- V2SeS [C2/m]: PW91 average DOS within approximately ±0.2 eV of the Fermi level 0.996 states/eV per atom
- LiCuSn [P63/mmc]: DFT (LDA) (remark: doubtful) average DOS within approximately ±0.2 eV of the Fermi level 0.251 states/eV per atom
- Zr2CN [R-3m], +2% (0001) biaxial strain: DFT (LDA) average DOS within approximately ±0.2 eV of the Fermi level 0.262 states/eV per atom, average Fermi velocity 7.926 10⁵ m/s
- Ag6AlBi [Pmm2]: DFT (PBE) average DOS within approximately ±0.2 eV of the Fermi level 0.292 states/eV per atom
- AlCu [P63/mmc]: DFT (PBE) average DOS within approximately ±0.2 eV of the Fermi level 0.244 states/eV per atom, average Fermi velocity 8.808 10⁵ m/s, unscreened plasma energy averaged over polarisation directions 6.437 eV, basal-plane Drude plasma energy ħω_p 6.373 eV, c-axis unscreened plasma energy 6.563 eV, ⟨ρλ⟩ (orientational average) 11.57 10⁻¹⁶ Ω m²
- PbSiCSn [Pmm2]: DFT (PBE) (remark: doubtful) average DOS within approximately ±0.2 eV of the Fermi level 0.284 states/eV per atom, average Fermi velocity 7.298 10⁵ m/s
- Ti2S3Se [P3m1]: LDA (VWN) average DOS within approximately ±0.2 eV of the Fermi level 0.264 states/eV per atom
- Sn2AlN [P6_3/mmc]: LAK (remark: doubtful: the k-mesh, or the interpolation on it, may be too coarse) average DOS within approximately ±0.2 eV of the Fermi level 0.382 states/eV per atom